Simulation summary

| formula | space group | method | remark | mixing energy relative to W2CoNi and Fe2CoNi in the Pmmm structure [meV/atom] |
|---|---|---|---|---|
| orthorhombic FeWCoNi | Cmme | DFT (LDA) | doubtful: it includes the strain energy of another functional's geometry | -119.0 |